Simulation summary

r²SCAN+rVV10 gives BiP2O6F in P21/c a volume per atom of 13.4 Å^3/atom.

r2SCAN gives YFe2IrB2 in R-3m a net spin moment of 0.00 μB per atom.